DFT results

| Formula | Space group | Functional | Mean distance between the indium site and the 6 closest atoms [angstrom] |
|---|---|---|---|
| In3 Sb1 Se3 Te3 | Pm | PBE+D3(BJ) | 2.942 |
| In1 Lu1 O7 Si2 | C2 | DFT (PBE) | 2.207 |
| In2 Sb2 Se3 Te3 | Cm | PBE+D3(BJ) | 2.950 |
| Sc3InN4 | P21/m | r2SCAN meta-GGA | 2.320 |
| Ge2In2STe4 | Cm | DFT (PBE) | 2.982 |
| Ga3 In1 O6 | Cm | DFT (PBE) | 2.178 |
| Hf5 In1 N6 | C2/m | r2SCAN meta-GGA | 2.270 |
| In1 Sb1 Se1 Te2 | C2/m | PBE+D3(BJ) | 2.951 |